Within LDA, a sheet of TaS2 (two layers, parallel, S over S) is found to have a D(E) averaged from about 0.2 eV below to about 0.2 eV above E_F of 0.495 states/eV per atom and a bilayer E_bind per unit area of 0.148 J/m2.